First-principles data

According to a fit to the RPA's screening (on r²SCAN's bands), sillimanite (Al2SiO5) (Pnma) has a reciprocal screening length of 1.43 Å⁻¹. According to Boltzmann equation in r²SCAN+rVV10, HfGeTe4 (Pmn21) (temperature: 300) has a mean relative phonon linewidth at room temperature (dispersion-corrected r2SCAN) of 1.3 % and an off-diagonal share of the lattice thermal conductivity at room temperature from r2SCAN Boltzmann transport of 3.31 %. At the r²SCAN+rVV10 level, MgIn3Sb3Te (R3m, No. 160) shows a bulk elastic modulus of 41 GPa. At the r²SCAN+rVV10, with independent particles level, Ga8Bi3Sb5 (P-4, No. 81) (gap: HSE06) shows a film thickness required to reach an optical density of 3 at 193 nm of 51 nm, an index of refraction of the film at 193 nm of 0.79 and an imaginary refractive index k of the film at 193 nm of 2.26.